Simulation summary

| crystal | system | method | remark | shortest Cl–Hf_surf bond distance [Å] | longest Cl–Hf(surf) bond length [Å] | vertical position with respect to the top non-H surface atom prior to adsorption [Å] |
|---|---|---|---|---|---|---|
| bare monoclinic HfO2(-111) | Cl atom (bonded to 2 Hf of the surface) of reacted SOCl2 (split into ClOS (on Hf and O) and Cl (on Hf)), coverage 0.76 per nm² | r2SCAN+rVV10 | other products may be lower | 2.63 | 3.05 | 1.0 |